Simulation summary

compound & space group & system & method & remark & result \\
\hline
Ni₃Pt & I4/mmm, No. 139 & - & r2SCAN & without LO-TO splitting & top optical phonon 261 cm-1 \\
InRhO₃ & Pnma, No. 62 & - & r2SCAN + SOC & The undoped crystal's own electrons and holes change the coefficient by 10 μV/K or more up to 10¹⁹ per cm³ at 900 K, and the second set's often at heavier doping and lower temperature too. Those values, of which some even have their sign reversed, hang on the gap, and on giving electrons and holes the same relaxation time. r2SCAN usually makes a gap too narrow. HSE06 gives these bands a gap of 2.17 eV & undoped Seebeck coefficient with scattering by density of states (600 K) -728 μV/K; undoped Seebeck coefficient with scattering by density of states (900 K) -471 μV/K \\
Na₃Eu(CO₃)₃ & Ama2, No. 40 & - & r2SCAN and HSE06 & - & elastic constant (C44) 33.2 GPa; elastic constant (C55) 27.3 GPa; elastic constant (C66) 26.8 GPa \\
Ba₃GaS₄Cl & Pnma, No. 62 & - & r2SCAN+rVV10 & - & rms displacement along one axis at 0 K (Ba) 0.042 Å; rms displacement along one axis at 0 K (Ga) 0.042 Å; rms displacement along one axis at 0 K (S) 0.058 Å; rms displacement along one axis at 0 K (Cl) 0.064 Å \\
GdBi₂O₄I & P4/mmm, No. 123 & at 600 K & r2SCAN & - & median speed (heat carriers along the best direction) 1.7 km/s; median lifetime (heat carriers along the best direction) 4.4 ps \\
ZrMn6Sn6 & P6/mmm & - & r2SCAN & - & rms displacement at 298 K (Zr, c) 0.099 Å; rms displacement at 298 K (Zr, perpendicular to c) 0.085 Å; rms displacement at 298 K (Mn, c) 0.086 Å; rms displacement at 298 K (Mn, perpendicular to c) 0.087 Å; rms displacement at 298 K (Sn, c) 0.078 Å; rms displacement at 298 K (Sn, perpendicular to c) 0.088 Å \\
Na₂PdP₂O₇ & C2/c, No. 15 & - & r2SCAN & - & highest polar longitudinal frequency 1230 cm-1 \\
Nd2O2Se & P-3m1 & - & r2SCAN & - & rms displacement at 298 K (Nd, c) 0.067 Å; rms displacement at 298 K (Nd, perpendicular to c) 0.067 Å; rms displacement at 298 K (O, c) 0.077 Å; rms displacement at 298 K (O, perpendicular to c) 0.080 Å; rms displacement at 298 K (Se, c) 0.071 Å; rms displacement at 298 K (Se, perpendicular to c) 0.079 Å \\
Zn(OH)F (zinc hydroxide fluoride) & Pnma, No. 62 & - & r2SCAN & - & isochoric specific heat at 298 K 0.688 J/(g K) \\
CaLa₂RhO₆ & P2₁/c, No. 14 & - & PBEsol+U & without LO-TO splitting & top optical phonon 641 cm-1 \\
Bi₂MgO₄ & C2/m, No. 12 & holes & r2SCAN + SOC & - & Seebeck coefficient at 600 K (doping 1e+18 per cm³) 740 μV/K; Seebeck coefficient at 600 K (doping 1e+19 per cm³) 542 μV/K; Seebeck coefficient at 600 K (doping 1e+20 per cm³) 346 μV/K; Seebeck coefficient at 600 K (doping 1e+21 per cm³) 171 μV/K \\
Sm₃BeCrS₇ & P6₃, No. 173 & - & r2SCAN & - & mean phonon frequency (Sm) 105 cm-1; mean phonon frequency (Be) 470 cm-1; mean phonon frequency (Cr) 229 cm-1; mean phonon frequency (S) 244 cm-1 \\
BaSr₂Sb₂ & P3̄m1, No. 164 & at 600 K & r2SCAN+rVV10 & - & frequency below which heat is carried in 100 nm grains (50%) 40 cm-1; frequency below which heat is carried in 100 nm grains (90%) 80 cm-1 \\
Ba₂Ag₂AsP & P6̄m2, No. 187 & - & r2SCAN and r2SCAN+rVV10 & - & highest polar longitudinal frequency 231 cm-1 \\
Sr₂In₂O₅ & C2/m, No. 12 & - & r2SCAN & - & electron Frohlich coupling 1.44; electron polaron binding 89 meV; electron polaron mass 0.38 m_e; mean longitudinal polar phonon 61 meV \\
BaYInO₄ & P2₁/c, No. 14 & - & r2SCAN & - & rms displacement at 298 K (Ba, a) 0.090 Å; rms displacement at 298 K (Ba, b) 0.083 Å; rms displacement at 298 K (Ba, c) 0.091 Å; rms displacement at 298 K (Y, a) 0.067 Å; rms displacement at 298 K (Y, b) 0.067 Å; rms displacement at 298 K (Y, c) 0.078 Å \\
Ca6MnN5 & P63/mcm & - & r2SCAN & - & volume 17.0 Å³/atom \\
TlSb₄F₁₃ & I4̄, No. 82 & - & r2SCAN & - & highest phonon frequency 584 cm-1; highest longitudinal phonon frequency at gamma 584 cm-1; mean phonon frequency 226 cm-1; Debye temperature of the mean phonon frequency 433 K; widest phonon gap 141 cm-1; zero point energy 42.0 meV/atom \\
NdOF & Pnma & at 300 K & r2SCAN & - & frequency below which heat is carried in 100 nm grains (50%) 79 cm-1; frequency below which heat is carried in 100 nm grains (90%) 293 cm-1 \\
Ag6CrSiO8 & I41/amd & holes & HSE06 + SOC & - & highest power factor over relaxation time (300 K) 4.4 ×10¹⁰ W/(m K² s); highest power factor over relaxation time (600 K) 10 ×10¹⁰ W/(m K² s); highest power factor over relaxation time (900 K) 13 ×10¹⁰ W/(m K² s) \\
CsGdZnTe3 & Cmcm & at 300 K & r2SCAN+rVV10 & - & lattice thermal conductivity 1.1 W/(m K); isotopically pure lattice thermal conductivity 1.1 W/(m K); lattice thermal conductivity in 100 nm grains 0.87 W/(m K); lattice thermal diffusivity 0.94 mm²/s; isochoric heat capacity 1.13 MJ/(m³ K); heat capacity weighted anharmonic linewidth percent of frequency 2.4 \\
Ag₄TiS₄ & I4̄2m, No. 121 & - & r2SCAN & has imaginary modes; without LO-TO splitting & top optical phonon 394 cm-1 \\
LiAgV₂O₄F₄ & P2/c, No. 13 & electrons as charge carriers & r2SCAN + SOC & The electrons are so heavy that they may hop rather than move in bands, which the calculation assumes & Seebeck coefficient at 300 K (doping 1e+18 per cm³) -840 μV/K; Seebeck coefficient at 300 K (doping 1e+19 per cm³) -642 μV/K; Seebeck coefficient at 300 K (doping 1e+20 per cm³) -443 μV/K; Seebeck coefficient at 300 K (doping 1e+21 per cm³) -242 μV/K \\
Y3SbO7 & Cmcm & - & r2SCAN & - & rms displacement along one axis at 0 K (Y) 0.037 Å; rms displacement along one axis at 0 K (Sb) 0.027 Å; rms displacement along one axis at 0 K (O) 0.056 Å \\